DFT results

InBiO₄ (Cmmm) by MACE-MPA-0 (machine-learned potential) → average volume per atom 14 Å3/atom
CuGa₂Te₄ (P4̄2m), neutral vacancy on the tellurium sublattice, vs. pure elements, 28 atoms/cell by r2SCAN → E_form 1.5 eV
Ca4RhAg3 (R-3m), (10-10) surface, 7.3 Å film by PET-OMAD-S (machine-learned potential) → specific surface energy 0.8 J/m²
Ti₃Sn (Pm3̄m), chromium-for-tin substitution, 1/8 substitution by LAK (remark: doubtful: it includes the strain energy of another functional's geometry) → energy of substitution 2.0 eV
Cs2KI3, (11-20) film, about 10 Å thick ({110} on the underlying cubic axes) by HSE06 → theoretical Eg^dir 4.511 eV
MgBiO₃ (112̄0) (R3̄), slab thickness = 11.1 Å by r2SCAN+D3(BJ)-ATM → electron affinity χ 4.6 eV
Ba2AuIn4Ge3 (C222), Ga substituting for Ge (4-fold site), 1 in 9 by r2SCAN → energy of substitution -0.3 eV
Ni₆In₂C (P4/mmm), neutral vacancy on the nickel sublattice (13-fold site), calculated in a cell of 36 atoms by r2SCAN → average displacement of first-nearest-neighbor atoms away from the defect site 0.086 Å, largest displacement magnitude among host-lattice atoms 0.120 Å